DFT results

* amorphous indium-gallium oxide (1:1 In:Ga), Ga atom (bonded to 4 O at 1.80 to 1.87 Å), defect-free, quenched sample 7: r2SCAN with semicore states (remark: such values missed their lab check; a learned potential made the glass) C_Q (e²qQ/h) of ⁷¹Ga -20.9 MHz
* amorphous indium-gallium oxide (1:5 In:Ga), Ga atom (neighbours O at 1.85, 1.86 and 1.87 Å; H at 1.55 Å; nearest metal Ga at 3.04 Å; 1.55 Å from the defect) at an O vacancy holding one H (charge +1; as H on metal; the missing O was bonded to 3 Ga; nearest metals Ga at 1.9 Å, Ga at 2.1 Å, Ga at 2.4 Å, Ga at 3.4 Å and Ga at 3.6 Å): r2SCAN (remark: such values missed their lab check; a learned potential made the glass; includes a lasting rearrangement of the glass) C_Q (e²qQ/h) of ⁷¹Ga -24.7 MHz, electric-field-gradient (EFG) asymmetry η 0.76
* In-Ga-Zn oxide (amorphous, 2:3:1 metal atomic ratio), Ga atom (bonded to 4 O; 3.01 Å from the defect) at interstitial H (charge -1; as H on metal; nearest metals Ga at 1.6 Å, Ga at 2.3 Å, Ga at 2.5 Å, Ga at 2.7 Å and Ga at 3.0 Å): HSE06 on r2SCAN geometries (remark: such values missed their lab check; a learned potential made the glass; usually not the lowest form at this charge; the sign means little, as η is near 1) C_Q (e²qQ/h) of ⁷¹Ga 8.5 MHz
* amorphous In-Ga oxide (In:Ga = 1:2), Ga atom (bonded to 4 O at 1.84 to 1.88 Å), defect-free, quenched sample 5: r2SCAN with semicore states (remark: such values missed their lab check; a learned potential made the glass; the sign means little, as η is near 1) C_Q (e²qQ/h) of ⁷¹Ga -15.6 MHz
* In-Ga-Zn oxide (amorphous, 1:3:6 metal atomic ratio), Ga atom (bonded to 4 O and 1 H; to 4 O without the defect; 1.74 Å from the defect) at interstitial H (charge -1; as H on metal; nearest metals Zn at 1.7 Å, Ga at 1.7 Å, Zn at 2.5 Å, Zn at 2.9 Å and Zn at 3.1 Å): r2SCAN (remark: such values missed their lab check; a learned potential made the glass; usually not the lowest form at this charge) C_Q (e²qQ/h) of ⁷¹Ga 15.6 MHz, electric-field-gradient (EFG) asymmetry η 0.86
* amorphous gallium-zinc oxide (1:2 Ga:Zn), Ga atom (bonded to 4 O; 3.29 Å from the defect) at interstitial H (charge +1; as a hydroxyl; nearest metals Zn at 2.5 Å, Ga at 2.5 Å, Zn at 2.6 Å, Zn at 2.9 Å and Zn at 3.1 Å): LAK on r2SCAN geometries (remark: such values missed their lab check; a learned potential made the glass; the sign means little, as η is near 1) C_Q (e²qQ/h) of ⁷¹Ga 5.5 MHz
* In-Ga-Zn oxide (amorphous, 1:4:1 metal atomic ratio), Ga atom (bonded to 4 O; 3.56 Å from the defect) at interstitial H (charge +1; as a hydroxyl; nearest metals Ga at 2.4 Å, Ga at 2.6 Å, In at 2.6 Å, Zn at 2.8 Å and In at 3.3 Å): HSE06 on r2SCAN geometries (remark: such values missed their lab check; a learned potential made the glass; includes a lasting rearrangement of the glass) C_Q (e²qQ/h) of ⁷¹Ga 15.2 MHz
* amorphous Ga-Zn oxide (Ga:Zn = 5:1), Ga atom (bonded to 5 O; to 4 O without the defect; 2.59 Å from the defect) at interstitial H (charge -1; as a hydroxyl; nearest metals Ga at 2.4 Å, Ga at 2.6 Å, Zn at 2.6 Å, Ga at 2.7 Å and Zn at 2.9 Å): r2SCAN (remark: such values missed their lab check; a learned potential made the glass; metals trap two of the electrons; includes a lasting rearrangement of the glass) C_Q (e²qQ/h) of ⁷¹Ga 26.3 MHz, electric-field-gradient (EFG) asymmetry η 0.33
* amorphous In-Ga-Zn oxide (In:Ga:Zn = 1:2:1), Ga atom (bonded to 5 O at 1.85 to 2.22 Å), defect-free, quenched sample 5: r2SCAN with semicore states (remark: such values missed their lab check; a learned potential made the glass) C_Q (e²qQ/h) of ⁷¹Ga 17.4 MHz
* In-Ga-Zn oxide (amorphous, 2:1:2 metal atomic ratio), Ga atom (bonded to 4 O; to 5 O without the defect; 2.88 Å from the defect) at an O vacancy holding two H (charge +2; as one H on metal and a hydroxyl; the missing O was bonded to 3 In and 1 Zn; nearest metals Zn at 1.9 Å, In at 2.1 Å, In at 2.2 Å, Ga at 3.7 Å and In at 3.8 Å): LAK on r2SCAN geometries (remark: such values missed their lab check; a learned potential made the glass) C_Q (e²qQ/h) of ⁷¹Ga 22.2 MHz
* In-Ga-Zn oxide (amorphous, 3:1:1 metal atomic ratio), Ga atom (neighbours O at 1.88, 1.99, 2.03 and 2.06 Å; H at 1.58 Å; nearest metal Zn at 2.92 Å; 1.58 Å from the defect) at an O vacancy holding one H (charge +1; as H on metal; the missing O was bonded to 1 In and 2 Ga; nearest metals Ga at 1.9 Å, Ga at 2.2 Å, In at 2.8 Å, In at 3.4 Å and In at 3.5 Å): HSE06 on r2SCAN geometries (remark: such values missed their lab check; a learned potential made the glass) C_Q (e²qQ/h) of ⁷¹Ga -33.0 MHz, electric-field-gradient (EFG) asymmetry η 0.41
* In-Ga-Zn oxide (amorphous, 4:1:1 metal atomic ratio), Ga atom (bonded to 5 O; 3.26 Å from the defect) at an O vacancy holding one H (charge +1; as H on metal; the missing O was bonded to 3 In and 1 Zn; nearest metals In at 2.2 Å, In at 2.3 Å, Zn at 2.5 Å, In at 2.6 Å and Ga at 3.3 Å): HSE06 on r2SCAN geometries (remark: such values missed their lab check; a learned potential made the glass; the sign means little, as η is near 1) C_Q (e²qQ/h) of ⁷¹Ga -16.4 MHz
* amorphous indium-gallium oxide (2:1 In:Ga), Ga atom (bonded to 5 O; 3.71 Å from the defect) at interstitial H (charge -1; as H on metal; nearest metals In at 1.8 Å, In at 1.9 Å, In at 2.9 Å, In at 3.0 Å and Ga at 3.7 Å): LAK on r2SCAN geometries (remark: such values missed their lab check; a learned potential made the glass; usually not the lowest form at this charge) C_Q (e²qQ/h) of ⁷¹Ga 24.2 MHz
* amorphous Ga2O3, Ga atom (neighbours O at 1.88, 1.93, 1.97, 2.02 and 2.24 Å; nearest metal Ga at 2.70 Å; 3.68 Å from the defect) at an O vacancy (charge +2; the missing O was bonded to 3 Ga; nearest metals Ga at 1.7 Å, Ga at 2.0 Å, Ga at 2.8 Å, Ga at 3.3 Å and Ga at 3.3 Å): r2SCAN (remark: such values missed their lab check; a learned potential made the glass; includes a lasting rearrangement of the glass; the sign means little, as η is near 1) C_Q (e²qQ/h) of ⁷¹Ga 32.3 MHz, electric-field-gradient (EFG) asymmetry η 0.88
* amorphous gallium-zinc oxide (2:1 Ga:Zn), Ga atom (bonded to 4 O; 3.91 Å from the defect) at an O vacancy (charge 0; the missing O was bonded to 3 Ga; nearest metals Ga at 1.3 Å, Ga at 1.8 Å, Ga at 2.9 Å, Zn at 3.4 Å and Ga at 3.5 Å): HSE06 on r2SCAN geometries (remark: such values missed their lab check; a learned potential made the glass; includes a lasting rearrangement of the glass; the sign means little, as η is near 1) C_Q (e²qQ/h) of ⁷¹Ga 10.4 MHz
* amorphous gallium-zinc oxide (1:1 Ga:Zn), Ga atom (bonded to 4 O; to 5 O without the defect; 2.40 Å from the defect) at an O vacancy (charge 0; the missing O was bonded to 3 Ga; nearest metals Ga at 1.6 Å, Ga at 1.7 Å, Ga at 2.4 Å, Zn at 3.0 Å and Zn at 3.4 Å): r2SCAN (remark: such values missed their lab check; a learned potential made the glass) C_Q (e²qQ/h) of ⁷¹Ga 38.8 MHz, electric-field-gradient (EFG) asymmetry η 0.42
* amorphous In-Ga-Zn oxide (In:Ga:Zn = 3:2:1), Ga atom (neighbours O at 1.82, 1.83 and 1.90 Å; H at 1.57 Å; nearest metal In at 3.19 Å; 1.57 Å from the defect) at an O vacancy holding one H (charge -1; as H on metal; the missing O was bonded to 1 In and 2 Ga; nearest metals Ga at 1.8 Å, In at 2.4 Å, Ga at 2.8 Å, In at 3.4 Å and Ga at 3.5 Å): r2SCAN (remark: such values missed their lab check; a learned potential made the glass; it may ionize in a larger cell; metals trap two of the electrons, and in HSE06 such forms are almost never as stable as charge +1) C_Q (e²qQ/h) of ⁷¹Ga 16.9 MHz, electric-field-gradient (EFG) asymmetry η 0.62
* In-Ga-Zn oxide (amorphous, 10:1:1 metal atomic ratio), Ga atom (neighbours O at 1.82, 1.85 and 1.91 Å; H at 1.63 Å; nearest metal In at 3.09 Å; 1.63 Å from the defect) at an O vacancy holding one H (charge +1; as H on metal; the missing O was bonded to 2 In and 1 Ga; nearest metals Ga at 2.0 Å, In at 2.3 Å, In at 2.7 Å, Zn at 3.7 Å and Ga at 3.8 Å): LAK on r2SCAN geometries (remark: such values missed their lab check; a learned potential made the glass) C_Q (e²qQ/h) of ⁷¹Ga 18.6 MHz, electric-field-gradient (EFG) asymmetry η 0.25
* amorphous In-Ga-Zn oxide (In:Ga:Zn = 1:3:2), Ga atom (with a share of the trapped electrons; neighbours O at 1.84, 1.90 and 2.18 Å; H at 1.84 Å; nearest metal Ga at 2.38 Å; 1.49 Å from the defect) at an O vacancy holding one H (charge -1; as H on metal; the missing O was bonded to 2 Ga and 1 Zn; nearest metals Ga at 1.5 Å, Ga at 1.7 Å, Zn at 2.3 Å, Ga at 3.2 Å and Ga at 3.3 Å): r2SCAN (remark: such values missed their lab check; a learned potential made the glass; metals trap two of the electrons, and in HSE06 such forms are almost never as stable as charge +1; the sign means little, as η is near 1) C_Q (e²qQ/h) of ⁷¹Ga -21.1 MHz, electric-field-gradient (EFG) asymmetry η 0.94
* amorphous gallium-zinc oxide (1:5 Ga:Zn), Ga atom (bonded to 4 O at 1.80 to 1.93 Å), defect-free, quenched sample 7: r2SCAN with semicore states (remark: such values missed their lab check; a learned potential made the glass) C_Q (e²qQ/h) of ⁷¹Ga 37.5 MHz
* amorphous In-Ga-Zn oxide (In:Ga:Zn = 3:1:2), Ga atom (with a share of the trapped electrons; neighbours O at 1.87, 1.97 and 2.01 Å; nearest metal Zn at 2.47 Å; 4.79 Å from the defect) at interstitial H (charge -1; as a hydroxyl; nearest metals Ga at 2.3 Å, Zn at 2.6 Å, In at 2.7 Å, Ga at 2.8 Å and In at 2.8 Å): LAK on r2SCAN geometries (remark: such values missed their lab check; a learned potential made the glass; it may ionize in a larger cell; metals trap two of the electrons, and in HSE06 such forms are almost never as stable as charge +1) C_Q (e²qQ/h) of ⁷¹Ga -28.6 MHz, electric-field-gradient (EFG) asymmetry η 0.40